Simulation summary

BLYP run on monoclinic lanthanum(III) phosphate [P2_1/c] (remark: of the electrons alone, at long wavelengths) finished: optical refractive index = 1.86, birefringence Δn = 0.0712 [experimental value: refractive index 1.785 (monazite, at 589 nm, least principal value)]